According to r2SCAN meta-GGA, monoclinic GaLi5S4 in P21/m has an isochoric specific heat at 298 K of 0.932 J/(g K).